Computed values

## Ca$_{3}$Ni$_{2}$Si$_{4}$ (No. 12)
r2SCAN meta-GGA results
fraction of daylight transmitted by a 10-nm-thick film: 39 %

## Ca2MgIr3 (P63/mmc)
r2SCAN meta-GGA results
fraction of daylight transmitted by a 10-nm-thick film: 26 %

## TaSe$_{2}$ (tantalum diselenide) (No. 166)
r²SCAN+rVV10 results
fraction of daylight transmitted by a 10-nm-thick film: 62 %

## YGeS (No. 139)
r2SCAN meta-GGA results
fraction of daylight transmitted by a 10-nm-thick film: 50 %

## PtRuMg4Si2 (P-6m2, No. 187)
r2SCAN meta-GGA results
fraction of daylight transmitted by a 10-nm-thick film: 32 %

## SrPdPt$_{2}$Si$_{2}$ (No. 164)
r2SCAN meta-GGA results
fraction of daylight transmitted by a 10-nm-thick film: 34 %

## Mg$_{2}$NbB$_{6}$ (No. 191)
r2SCAN meta-GGA results
fraction of daylight transmitted by a 10-nm-thick film: 39 %

## SrCuSi (P-6m2)
r2SCAN meta-GGA results
fraction of daylight transmitted by a 10-nm-thick film: 39 %

## BaPdAs (No. 194)
r²SCAN+rVV10 results
fraction of daylight transmitted by a 10-nm-thick film: 44 %

## NaHgIn (P-6m2)
r2SCAN meta-GGA results
fraction of daylight transmitted by a 10-nm-thick film: 36 %

## MgB (No. 69)
r2SCAN meta-GGA results
fraction of daylight transmitted by a 10-nm-thick film: 41 %

## Ca2Pt5Ga4 (Fmmm)
r2SCAN meta-GGA results
fraction of daylight transmitted by a 10-nm-thick film: 31 %

## AgTe$_{2}$S (No. 8)
r²SCAN+rVV10 results
fraction of daylight transmitted by a 10-nm-thick film: 19 %

## K$_{3}$Au$_{2}$ (No. 71)
r2SCAN meta-GGA results
fraction of daylight transmitted by a 10-nm-thick film: 75 %

## Sr$_{2}$PdZn$_{3}$ (No. 25)
r2SCAN meta-GGA results
fraction of daylight transmitted by a 10-nm-thick film: 40 %

## Sr$_{2}$Ag$_{4}$BiSb$_{3}$ (No. 115)
r²SCAN+rVV10 results
fraction of daylight transmitted by a 10-nm-thick film: 38 %

## Sc$_{4}$GeN$_{2}$S (No. 187)
r2SCAN meta-GGA results
fraction of daylight transmitted by a 10-nm-thick film: 37 %

## BaNi$_{2}$Rh (No. 166)
r2SCAN meta-GGA results
fraction of daylight transmitted by a 10-nm-thick film: 26 %

## AgRhSe4 (P2/m)
r2SCAN meta-GGA results
fraction of daylight transmitted by a 10-nm-thick film: 29 %

## SrAuO2 (Pmma)
r2SCAN meta-GGA results
fraction of daylight transmitted by a 10-nm-thick film: 66 %

## PtAsBr (No. 131)
r²SCAN+rVV10 results
fraction of daylight transmitted by a 10-nm-thick film: 39 %

## Sr3Ni2Ge4 (C2/m)
r2SCAN meta-GGA results
fraction of daylight transmitted by a 10-nm-thick film: 42 %

## NdTe$_{2}$Se (No. 63)
r²SCAN+rVV10 results
fraction of daylight transmitted by a 10-nm-thick film: 55 %

## RbIBr$_{3}$ (No. 59)
r²SCAN+rVV10 results
fraction of daylight transmitted by a 10-nm-thick film: 72 %